{"formula": "the transition state of the gas-phase oxidative addition Ru(PhEt) + H2 → RuH2(PhEt)", "case": "triplet path, step 2 of 2; PhEt: ethylbenzene", "xc": "ωB97X-D3(BJ)", "magnitude of the imaginary frequency [cm-1]": 633, "total Hirshfeld charge on the first reactant's atoms [e]": 0.17, "net spin population on the first reactant's atoms": 1.90}
{"formula": "near-interfacial O_i defect in an a-Al2O3/a-InGa3Zn2O8 stack", "case": "1.6 Å into the amorphous InGa3Zn2O8 from interface 2, bonded to 1 O at charge +2, bonded to 2 Ga + 1 Zn at charge -2", "xc": "hybrid DFT (HSE06)", "remark": "one site in one model", "net spin moment (charge state -2) [μB]": 0.00, "length of the O atom's shortest bond, to Ga (charge state -2) [Å]": 1.884, "intrinsic atomic orbital (IAO) charge of the O atom (charge state -2) [e]": -1.01}